Formula  Symmetry  System  Theory  Remark  Result
BaRu₂Ge₂  Fddd, No. 70  r2SCAN structure, axes a < b < c  DFT-PBEsol  -  ballistic-limit conductance per cross-sectional area, current crossing the (001) plane 0.106 ×10¹⁵ S/m²; ballistic-limit conductance per cross-sectional area, current crossing the (100) plane 0.160 ×10¹⁵ S/m²; ballistic-limit conductance per cross-sectional area, current crossing the (010) plane 0.187 ×10¹⁵ S/m²; ballistic-limit conductance per cross-sectional area, current crossing the (110) plane 0.162 ×10¹⁵ S/m²; ballistic-limit conductance per cross-sectional area, current crossing the (101) plane 0.148 ×10¹⁵ S/m²; ballistic-limit conductance per cross-sectional area, current crossing the (011) plane 0.157 ×10¹⁵ S/m²
Zn-Zr co-doped wurtzite AlN with 16.7% Zn and 16.7% Zr on the cation sites  -  (0001) film at -2% biaxial strain, one quasi-random Al32Zn8Zr8N48 cell  r2SCAN+rVV10  not checked against measurements  longitudinal acoustic velocity along c (open circuit) 8.81 km/s
ordered Hf₀.₅Zr₀.₅O₂  Pc, No. 7  substitutional lanthanum on the zirconium site, polar orthorhombic phase, Hf and Zr in alternate (001) planes, charge -1, atom: Hf with 7 O at 2.01 to 2.32 Å, 3.7 Å from the defect  r2SCAN ΔSCF  such values missed their lab check, which had only other elements; the frozen core may make Hf's shifts 10 to 20% too large  Hf 4f XPS chemical shift relative to the defect-free host -0.29 eV; initial-state Hf 4f binding-energy shift with respect to the pristine crystal -0.29 eV; final-state contribution to the Hf 4f core-level shift relative to the perfect crystal 0.00 eV
associated pair of Mg-on-Ga and Hf-on-Ga defects in wurtzite GaN, located at the 180° domain wall with wall plane (101̄0)  -  the zigzag inversion boundary IDB*, charge 0, defect at (0.333, 0.667, 0) and (-0.333, 0.333, -0.5) of the non-polar parent's cell, one defect per 99 Å² of wall  r2SCAN on r2SCAN+rVV10 geometries  not checked against measurements  abs(E_domain 1 − E_domain 2) of the defect 0.022 eV
F-decorated O vacancy near the interface of amorphous SiO₂ on amorphous InGaZnO₄ (interface model 2)  -  1.7 Å into the amorphous SiO2 from interface 1  TASK  one site in one model; shallow levels aren't counted; a nearby site is lower; a lower state of another sort isn't counted; includes a wider rearrangement of the stack  q(E_F = E_VBM), a-InGaZnO₄ 1 e; equilibrium charge state at E_F = E_C in a-InGaZnO₄ -1 e
gas-phase dissociative ionization e⁻ + BF3(OMe2) → BF3 + Me2O⁺ + 2 e⁻  -  -  r2SCAN-D4//ωB97X-D3(BJ)  not checked against measurements  0 K thermochemical threshold energy 10.07 eV
β-Si₃N₄(0001) terminated with 6.0 NH₂ and 6.0 NH groups per nm²  -  reaction N-SiH2(NHtBu)* + NH3 → N-SiH2(NH2)* + tBuNH2 (co-reactant's ligand exchange; following N-H* + SiH2(NHtBu)2 → N-SiH2(NHtBu)* + tBuNH2; the grafted Si is bonded to one NH of the surface), 1.50 nm² cell  transition-state theory on ωB97M-V//r2SCAN+rVV10  r2SCAN+rVV10 missed its lab check on barriers  decadic logarithm of the rate per available site in 1/s, from the gas phase over the barrier, at 1 Torr and 100 °C -14.3; decadic logarithm of the rate per available site in 1/s, from the gas phase over the barrier, at 1 Torr and 200 °C -11.0; decadic logarithm of the rate per available site in 1/s, from the gas phase over the barrier, at 1 Torr and 300 °C -8.7; decadic logarithm of the rate per available site in 1/s, from the gas phase over the barrier, at 1 Torr and 400 °C -7.2; log10 of the rate coefficient in s⁻¹ for crossing the barrier out of the adsorbed state at 100 °C -8.6; log10 of the rate coefficient in s⁻¹ for crossing the barrier out of the adsorbed state at 200 °C -4.4
diamond (C)  -  hydrogen–aluminum complex (Hᵢ–Al_C), charge 0, Cs symmetry, local vibrational mode: the highest of 2, an asymmetric C-H-Al stretch  DFT-r2SCAN  -  fraction of the mode's kinetic energy localized on the defect's H atom 0.94; fractional contribution to the mode kinetic energy from a C neighbour 1.10 Å away from the H of the defect 0.04; angle between ⟨111⟩ and the displacement of the defect H atom 1 degrees
reaction CH2CHC* → CHCHC* + H* on Si-terminated ZrSi2(021) (axes c < a < b)  -  -  rev-vdW-DF2  -  TS C···H distance (bond cleavage) 1.58 angstrom; abs(ν_imag) at the TS, rigid slab 1091 cm⁻¹; Q_ads^TS (Bader, net) -2.15 e; zero-point energy contribution to the forward activation barrier -0.16 eV
monoclinic (P21/c) Hf0.5Zr0.5O2 with Yb on 6.25% of the cation sites and compensating vacancies on 1.56% of the O sites  -  stress-free, one quasi-random Hf15Zr15Yb2O63 cell  DFT-r2SCAN  not checked against measurements  shortest cell edge in the pseudocubic setting 5.154 angstrom; intermediate edge length of the pseudocubic cell 5.205 angstrom; longest pseudocubic axis 5.327 angstrom
gas-phase dissociative ionization e⁻ + Me2S2 → CH3SSCH2⁺ (rearranged) + H + 2 e⁻  -  parent molecule: dimethyl disulfide  ωB97M-V//ωB97X-D3(BJ)  not checked against measurements  0 K thermochemical threshold energy 10.80 eV
third transition state in the aqueous cleavage of the Si-F bond of Si(OH)3-F by water (helped by NH4⁺)  -  3 further explicit waters, etchant at 1 mol/L, associative path; at this point: Si-F breaks and 2 H transfers  ωB97M-V/SMD//B3LYP-D4  -  Wiberg bond index of the Si–F bond to the leaving group 0.23; q_IAO(central Si) 1.91 e; IAO charge q(F) of the leaving atom -0.63 e